[PBEsol] Zr6VSb2 (P31m): average DOS within approximately ±0.4 eV of the Fermi level = 0.863 states/eV per atom
[r2SCAN+rVV10] Al2Pt4ScY (P-6m2): average DOS within approximately ±0.4 eV of the Fermi level = 0.473 states/eV per atom
[PBEsol] AlIn5As2Sb4 (Pmm2), neutral In vacancy (site 1 of 5), 24-atom simulation cell: average DOS within approximately ±0.4 eV of the Fermi level = 0.382 states/eV per atom
[PBEsol] GaAuPdPt (P4mm): average DOS within approximately ±0.4 eV of the Fermi level = 0.275 states/eV per atom
[HSE06] La2AsSe (C2/c): average DOS within approximately ±0.4 eV of the Fermi level = 0.335 states/eV per atom
[BEEF-vdW] Mg4Co (I4/m): average DOS within approximately ±0.4 eV of the Fermi level = 0.517 states/eV per atom
[HSE12s] Pt2IrLa3 (C2/m), Ag replacing Pt (site 2 of 2), 1 out of 12: average DOS within approximately ±0.4 eV of the Fermi level = 0.522 states/eV per atom
[r2SCAN+rVV10] MnHgSe2 (P63/mmc), neutral Hg vacancy, 32-atom cell: average DOS within approximately ±0.4 eV of the Fermi level = 0.242 states/eV per atom, degree of spin polarisation around EF = 61.66 %, net μ_spin per cell = 24.06 μ_B, largest local magnetic moment (spin contribution) = 3.362 μ_B